DFT results

r²SCAN+D3(BJ) run on Zr3S2Te4 (space group P3m1), Nb-for-Zr substitution (Nb(Zr)) (site 2 of 3), 1 out of 12 (remark: doubtful) finished: substitution energy E_sub = 1.7 eV
LDA run on LaCuO3 (space group R-3c), F substituting for O, 1 in 24 (remark: doubtful: it includes the strain energy of another functional's geometry) finished: substitution energy E_sub = -1.5 eV